With r²SCAN+rVV10, we obtain for free-standing α-Al2O3 in the corundum structure (R-3c, (11-20) slab, thickness = 6 cation layers) (Miller indices referred to a 4.8 × 4.8 × 13.0 Å cell, NH substituted for O, 2 per 36 Å² surface cell on each side) (remark: not checked against measurements) a surface energy per unit area (mean of both faces, relative to the crystal and free NH3 and H2O at 0 K) of 3.27 J m-2, an energy relative to the bulk α (corundum, R-3c) phase and free NH3 and H2O at 0 K of 603.6 meV per cation and an E(products) − E(reactants) per O replaced by NH when the bare slab reacts with NH3 and liberates H2O of 0.812 eV.
With RPBE//rev-vdW-DF2, we obtain for the reaction cyclo[C(CCH)CHCH(O)CHCHCH]* + O* → cyclo[C(CC)CHCH(O)CHCHCH]* + OH* on Mo(111) a transition-state energy relative to the separately adsorbed reactants of 1.00 eV.
Calculations on a substitutional gold impurity at the tin site (Au_Sn) in tetragonal rutile tin dioxide (defects of charge +1 at 1 × 10²⁰ cm⁻³, no scattering by free electrons or holes) with r²SCAN + T-matrix and Boltzmann transport (remark: this method missed its lab check on dopants that give free carriers; the defect's scattering is probably a little low) yield an in-plane (⊥ c) lattice thermal conductivity at room temperature of 34.2 W/(m·K) and a c-axis lattice thermal conductivity κ_L at room temperature of 50.5 W/(m·K).
With scalar-relativistic LDA, we obtain for the isolated neutral Li–Cu diatomic system (lowest electronic state found, relative to the separated-atom limit) (remark: not checked against measurements) an energy relative to the separated atoms at R = 1.3 Å of 2.118 eV, an energy relative to the separated atoms at R = 1.4 Å of 0.668 eV, an energy relative to the separated atoms at R = 1.5 Å of -0.363 eV, an energy relative to the separated atoms at R = 1.6 Å of -1.101 eV and an energy relative to the separated atoms at R = 1.8 Å of -1.987 eV.
With r2SCAN, we obtain for a substitutional tantalum impurity at the silicon site (Ta_Si) in β-silicon nitride (ground-state structure at each charge state q) (remark: the spin is unsure; not checked against measurements) an acceptor ionization energy (−/0) of 3.68 eV, a pressure coefficient of the (0/-1) transition level relative to the valence band maximum of 8 meV/GPa and a rate of change with pressure of E_C − E_T for the (0/-1) level of 7 meV/GPa.
With rev-vdW-DF2, we obtain for a layer of atomic chlorine adsorbed on silicon-terminated C49-TiSi2(021) (cell axes ordered a < c < b) (surface cell area 1.36 nm²) (remark: not checked against measurements; the surface itself rearranges; may be far too high, as forms that rebuild the surface were set aside) an integral formation energy per adsorbate at 12.5 nm⁻², referred to gaseous Cl2 of -1.70 eV.
Calculations on hydrolytic scission, facilitated by aqueous H3PO4, of the silicon–nitrogen bond in SiH(NH2)2-NHSiH3 (a cluster representing hydrogen-rich nitride or polysilazane) (extra explicit waters: 3, etchant: 1 M, mechanism: associative) with LC-ωPBE-D3(BJ)/SMD//B3LYP-D4 (remark: this method missed its lab check; no saddle was found, so a constrained structure stands in for it) yield a Gibbs energy of the eighth transition state relative to the separated reactants (Si-N breaks, 25 °C) of -28.6 kJ/mol.
With CCSD(T)-corrected RPA+rSE//r²SCAN+rVV10, we obtain for AlMe2Cl adsorbed on diamond(111), with one H on each top C atom (adsorbed as the whole molecule, 1.14 per square nanometre) (remark: not checked against measurements; the cluster correction is less sure than usual; counts from the monomer, though the vapour can be largely dimers) an adsorption energy, negative when adsorption is favourable of -0.37 eV.
With CCSD(T)//ωB97X-D3(BJ), we obtain for the gas-phase dissociative ionization e⁻ + TeH(NCO) → TeH + NCO⁺ + 2 e⁻ (remark: not checked against measurements) a thermochemical onset at 0 K of 14.10 eV.
Calculations on a non-defective In–O linkage near the a-SiO2/a-InGaZnO4 heterointerface (model 2) (0.2 Å into the amorphous SiO2 from interface 2, total charge 0, reaction: In-O + H2O → In-OH + H-O) with RPBE + transition-state theory with a kT/h prefactor (remark: one path at one site in one model; the bonds that change differ from those named; not checked against measurements) yield a log10 of the reverse-reaction rate per second with zero-point vibrational energy correction, 125 °C of 8.6 and a log10 of the reverse-reaction rate per second with zero-point vibrational energy correction, 400 °C of 10.6.
With HSE06 ΔSCF, we obtain for an O atom (bonded to 1 Si at 1.65 Å, 1 Hf at 2.22 Å and 1 Zr at 2.30 Å; 3.8 Å from the defect's centre; at the interface) at an O vacancy (charge +2; 0.4 Å into the orthorhombic Hf0.5Zr0.5O2 from the interface) in a stack of orthorhombic Hf0.5Zr0.5O2(100) film on an amorphous SiO2 substrate (remark: atoms' shifts narrowly missed their lab check; one small model of the interface; the alloy is an ordered stand-in; atoms move off their sites) a core-level O 1s binding-energy shift (relative to the mean line inside the orthorhombic Hf0.5Zr0.5O2 without the defect) of 0.77 eV.
With rev-vdW-DF2, we obtain for CHCHCO* + O* → CCHCO* + OH* on Co(0001) (remark: not checked against measurements) an energy change of the surface reaction, each species adsorbed on its own of 0.33 eV.
Calculations on CNH adsorbate on Si-terminated RhSi(011) with the MnP structure (lattice axes b < a < c) with r²SCAN+rVV10//rev-vdW-DF2 (remark: the same calculation in rev-vdW-DF2 missed its lab check) yield a formation energy w.r.t. CH4(g) + NH3(g) + H2(g) of 2.55 eV.
Calculations on MoOF4 adsorbed on a full inhibitor layer of acetic acid (bound by AcOH + OH* → C2H3O2* + H2O; 3.4 per nm²), less one molecule per cell, on non-crystalline SiO2 with 4.1 surface OH groups per square nanometer (1.45 nm² supercell) with transition-state theory on rev-vdW-DF2//r²SCAN+rVV10 (remark: not checked against measurements; one patch of a glass that a learned potential made; the slab has a lower form; with estimated vibrations) yield an activation energy for molecular desorption from the Arrhenius equation at 400 °C of 0.81 eV, a lg(k_des/s⁻¹), molecular desorption, T = 250 °C of 10.0, a lg(k_des/s⁻¹), molecular desorption, T = 400 °C of 11.8 and a lg(k_des/s⁻¹), molecular desorption, T = 550 °C of 12.9.
Calculations on rutile TiO2 with 1 Sc for Ti and 1 F for O in 8 formula units (lowest arrangement found, stress-free, space group Imm2) with HSE06 on r²SCAN+rVV10 geometries (remark: not checked against measurements) yield a calculated bandgap of 3.64 eV.
Calculations on an O atom (bonded to 1 In and 3 Zn; 3.34 Å from the defect) at an O vacancy (charge +2; the missing O was bonded to 1 In, 1 Ga and 1 Zn; nearest metals Zn at 2.3 Å, Ga at 2.7 Å, In at 3.0 Å, In at 3.1 Å and Ga at 3.4 Å) in a-InGaZnO (In:Ga:Zn = 2:1:2) with HSE06 on r²SCAN geometries (remark: such values missed their lab check; a learned potential made the glass) yield a ¹⁷O quadrupolar coupling constant C_Q of -2.85 MHz.